DFT results

SiGeCO2 [C2221, No. 20] was studied in rSCAN (remark: doubtful: it includes the strain energy of another functional's geometry), where its formation energy equals -1.23 eV per atom.